Computed values

alpha-Al2O3, complex of gallium on the aluminum site and gallium on the aluminum site, charge -1, spin 1/2, about C1 symmetry, nucleus: O with 3 Al at 1.81 to 1.92 Å and 1 Ga at 1.98 Å, 1.98 Å from the atom with the most spin by PBEsol on HSE06 geometries (remark: this charge is never the stable one) -> isotropic ¹⁷O hyperfine coupling a -144 MHz, axial ¹⁷O hyperfine coupling b (A∥ = a + 2b) -13.4 MHz, quadrupole coupling eQVzz/h of ¹⁷O 1.85 MHz, net spin on the atom (in its Voronoi cell) 0.094 electrons